DFT results

When Cd2Zn4S3Te2Se (space group Cm) is calculated with PBEsol0 (remark: doubtful: it includes the strain energy of another functional's geometry), the formation energy referenced to the Cm phases of Cd₂Zn₄S₃Te₃ and Cd₂Zn₄S₃Se₃ is 23.67 meV atom⁻¹.